Simulation summary

Q: What does AM05 give for Ag3Cd [P63/mmc]?
A: The calculated band gap is 0.00 eV.